{"compound": "Ba2P7Br", "space_group": "P21/m", "system": "(001) surface", "method": "r2SCAN", "surface formation energy [J m-2]": 0.26}
{"compound": "ReFeO5(110) surface", "space_group": "C2/c", "method": "r²SCAN+U+rVV10", "surface formation energy [J m-2]": 0.33}
{"compound": "TaMnLa2O6(100) surface", "space_group": "P2_1/c", "method": "r2SCAN", "surface formation energy [J m-2]": 0.72}
{"compound": "Ni(NO3)2 (nickelous nitrate)", "space_group": "P2_1/c", "system": "(010) face", "method": "r²SCAN+U+rVV10", "surface formation energy [J m-2]": 0.51}
{"compound": "NaY7Ag2Si6As4", "space_group": "Cm", "system": "(31-1) surface", "method": "r2SCAN", "surface formation energy [J m-2]": 1.00}
{"compound": "IrNaS2(0001) surface", "space_group": "P-3m1", "system": "a different cut", "method": "r2SCAN", "remark": "may be polar", "surface formation energy [J m-2]": 1.20}
{"compound": "CdNa2Se2(121) surface", "space_group": "Ibam", "method": "r²SCAN+rVV10", "surface formation energy [J m-2]": 0.44}
{"compound": "Zn3CdMgO5(010) surface", "space_group": "P2_1/c", "method": "r2SCAN", "surface formation energy [J m-2]": 0.78}
{"compound": "Zn4Co7Si(101) surface", "space_group": "Immm", "method": "r2SCAN", "surface formation energy [J m-2]": 1.89}
{"compound": "AlTaO4 (aluminum orthotantalate)", "space_group": "I4_1md", "system": "(100) face", "method": "r2SCAN", "surface formation energy [J m-2]": 1.07}
{"compound": "Ti2Hf(30-31) surface", "space_group": "P6/mmm", "method": "r2SCAN", "surface formation energy [J m-2]": 2.16}
{"compound": "monoclinic CuO", "space_group": "C2/c", "system": "(110) surface", "method": "r²SCAN+U+rVV10", "surface formation energy [J m-2]": 1.69}
{"compound": "Al4GaN5(20-1) surface", "space_group": "P2_1", "method": "r²SCAN+rVV10", "surface formation energy [J m-2]": 2.50}
{"compound": "Mg4Ca5N6(401) surface", "space_group": "C2/m", "method": "r2SCAN", "surface formation energy [J m-2]": 0.82}
{"compound": "CeMgZr3N6", "space_group": "P21/m", "system": "(10-1) surface", "method": "r2SCAN", "remark": "may be polar", "surface formation energy [J m-2]": 1.42}
{"compound": "FeTcTi2(103) surface", "space_group": "P4/mmm", "method": "r2SCAN", "surface formation energy [J m-2]": 2.71}